{"formula": "trigonal antimony(III) iodide", "xc": "derived from diffusion Monte Carlo on cohesion (with LDA's fixed nodes) and from the RPA on formation and cohesion (on r2SCAN's orbitals)", "cohesive-energy deficit in the random-phase approximation (RPA) [eV/atom]": 0.06}
{"formula": "TiTa2Fe8Al", "sg": "P3m1", "xc": "DFT-r2SCAN", "G [GPa]": 94, "Young's modulus of elasticity [GPa]": 237}
{"formula": "In2Ru2O7", "sg": "Fd-3m", "xc": "DFT-r2SCAN", "G [GPa]": 91, "Young's modulus of elasticity [GPa]": 239}
{"formula": "BaMn2O4", "sg": "Pbcm, no. 57", "xc": "r2SCAN+U", "formation energy per atom [eV/atom]": -2.3}
{"formula": "MgCrF6", "sg": "R-3, no. 148", "xc": "r2SCAN+U", "mean discharge potential against lithium with a lower cut-off of 1.5 V [V]": 3.02, "gravimetric Li capacity (1.5 V lower cut-off) [mAh/g]": 563, "volume expansion on discharge to 1.5 V vs. Li metal [%]": 13}
{"formula": "ZnCrO(PO4)", "sg": "C2/c, no. 15", "xc": "DFT-HSE06", "maximum local moment m_max [μB]": 2.37, "volume magnetization μ0M [T]": 0.00, "energy of the lowest non-ferromagnetic order relative to the ferromagnetic state [meV per magnetic atom]": -18}
{"formula": "ordered Sr0.75Ca0.25TiO3", "sg": "C2, no. 5", "xc": "DFT-r2SCAN", "total magnetic moment per atom [μ_B/atom]": 0.0}
{"formula": "Zn3BeTe4", "sg": "P-43m, no. 215", "xc": "r2SCAN+rVV10", "mean atomic volume [Å3/atom]": 27}